Computed values

Formula  Functional  Remark  Static permittivity of the film's bulk crystal along the normal  Electronic permittivity of the film's bulk crystal along the normal
P4_2/nmc HfO2(001) (distorted by relaxation) grown on Fm-3m TaN(100)  r²SCAN+rVV10  this method missed its lab check  16.9  4.48